Simulation summary

Task: estimate the LAK on r2SCAN geometries result for an H atom (of a hydroxyl; nearest O at 0.987 and 2.00 Å; its O has Zn at 2.01 Å (which has 4 O), In at 2.28 Å (6 O), In at 2.30 Å (5 O)) at interstitial H (charge +1; as a hydroxyl; nearest metals Zn at 2.4 Å, In at 2.6 Å, In at 2.7 Å, Zn at 2.9 Å and Zn at 3.0 Å) in melt-quenched amorphous InGaZnO<sub>4</sub> (quench rate 3 K/ps) (remark: such values missed their lab check, which had only other elements; a learned potential made the glass).
Answer: C_Q(²H) 0.234 MHz and quadrupolar asymmetry parameter η<sub>Q</sub> 0.04